Calculated properties

Compound; System; Method; Remark; Reverse barrier height, Eb,rev, from products at infinite separation on the surface [eV]
SiH₃Cl(ads) → SiH₃(ads) + Cl(ads) on Mo₃Si(110) (Si termination, Br precoverage 7.4 nm⁻²); A = 1.35 nm²; RPBE//rev-vdW-DF2; "the layer rearranges into a higher form than its reference, and a lower one may exist; an adsorbed state may be short-lived"; 0.01